DFT results

We ran HSE06 hybrid DFT on lithium cyanate (R3m) and found that its theoretical energy band gap is 6.35 eV.
When Fe4N3 (P-43m) is calculated with r2SCAN meta-GGA, the magnetization M is 0.00 μ_B/atom.
When CsCr2F6 (Imma) is calculated with r²SCAN+rVV10, the formation energy from the elements is -3.06 eV atom⁻¹.
We ran r2SCAN meta-GGA on BaRh2SnGe (P4/nmm) and found that its magnetization M is 0.00 μ_B/atom.
When BaAgSb2 (P4/nmm) is calculated with r2SCAN meta-GGA, the ρ is 6.51 g/cm³, the E_hull (compound itself excluded from the hull) is 88 meV atom⁻¹, the atomisation energy per atom is 3.12 eV atom⁻¹ and the total DOS at the Fermi energy is 0.77 per eV per atom.
We ran GGA-PBE on YMgGa (Pnma) and found that its ρ is 4.40 g/cm³, its E_hull (compound itself excluded from the hull) is 37 meV atom⁻¹, its atomisation energy per atom is 3.25 eV atom⁻¹ and its total DOS at the Fermi energy is 0.47 per eV per atom.
We ran r²SCAN+rVV10 on Cs2NaRhI6 (Fm-3m) and found that its ρ is 4.95 g/cm³, its E_hull (compound itself excluded from the hull) is 48 meV atom⁻¹ and its atomisation energy per atom is 2.83 eV atom⁻¹.
When CrIBr2 (P1) is calculated with r²SCAN+rVV10, the magnetization M is 0.75 μ_B/atom.
We ran r2SCAN meta-GGA on LuSbTe (P4/nmm) (non-spin-polarized) and found that its ρ is 8.65 g/cm³, its atomisation energy per atom is 4.15 eV atom⁻¹ and its total DOS at the Fermi energy is 0.16 per eV per atom.
When ordered Cs0.5Rb0.5AuI3 (Cm) is calculated with HSEsol, the theoretical minimum direct band gap is 1.27 eV, the ρ is 5.59 g/cm³ and the E_hull (compound itself excluded from the hull) is 4 meV atom⁻¹.
When lithium hydroxide (P4/nmm) is calculated with G0W0 with the Bethe-Salpeter equation (from r²SCAN), the theoretical optical band gap (G0W0-BSE) is 6.91 eV, the G0W0-BSE energy of the first direct exciton is 6.91 eV and the theoretical exciton binding energy E_b accounted for in the optical band gap is 1.39 eV.
We ran r2SCAN meta-GGA on Ho3Au4Sb4 (P-43m) and found that its average volume per atom is 25.8 Å³/atom.
We ran r²SCAN+U+rVV10 on Rb2NaCrCl6 (Fm-3m) and found that its site magnetic moment (max.) is 2.73 μ_B, its J_s is 0.00 T and its magnetic energy difference ΔE = E_other − E_FM (lowest-energy other order) is -1 meV per magnetic atom.
When ReO3-type uranium trioxide is calculated with r²SCAN+U, the elastic shear modulus is 67 GPa and the Young modulus is 176 GPa.
When calcium titanate (Fd-3m) is calculated with r2SCAN meta-GGA, the theoretical minimum direct band gap is 0.30 eV. In experiments on CaTiO3 (orthorhombic perovskite, Pnma), the smallest direct gap is 3.5 eV (Gamma-Gamma, approximate).
We ran r2SCAN meta-GGA on Co3Ni (Fm-3m) and found that its magnetization M is 1.60 μ_B/atom.